DFT results

SCAN+rVV10 gives Cs2K2CdP2 [R-3m] an average electron effective mass of 0.31 mₑ. LDA gives Sc3BiSbTe [#15] an electronic density of states near the Fermi level (within about 0.4 eV) of 0.433 states/eV per atom and an alloy formation enthalpy from the Immm parent compounds Sc3Sb2Te and Sc3Bi2Te of 0.158 meV/atom. DSH predicts that HfGeO4 [Pmn21] has a calculated energy band gap of 4.62 eV. r2SCAN predicts that SrAu2O2 [#141] has a lowest zone-center optical phonon frequency (negative if imaginary) of -97.22 1/cm. r2SCAN predicts that NaInSe2 [R3m] has a ΔEf of -0.98 eV atom⁻¹. PET-OMAD-S (machine-learned potential) gives HfW3 [#123] a lowest zone-center optical phonon frequency (negative if imaginary) of 120.4 1/cm. HSE06 gives tetragonal BaO2 [I4/mmm] (-3% biaxial strain in the (110) plane) a calculated energy band gap of 3.72 eV. HSE06 predicts that KTl2NbSe4 [I-42m] has a calculated minimum direct band gap of 2.680 eV. LDA predicts that AgCuCdGeS4 [#82] has a ΔEf of -0.46 eV atom⁻¹. HSE06 gives CaY2O4 [#227] (remark: doubtful: it includes the strain energy of another functional's geometry) a ΔEf of -3.49 eV atom⁻¹. AM05 predicts that Ca8AgAu3 [#89] has a calculated energy band gap of 0.00 eV. PBEsol predicts that Pb4Zn2Se5Te [#164] has an electronic density of states near the Fermi level (within about 0.4 eV) of 0.087 states/eV per atom, an arithmetic mean of the Voigt and Reuss shear moduli of 22.31 GPa, a modulus of elasticity (Hill average) of 59.38 GPa, a C11 of 79.18 GPa, a C12 of 47.94 GPa and a C13 of 45.39 GPa.